At the r²SCAN level, KOsO₄ (#88) shows a formation energy per atom of -1.40 eV/atom.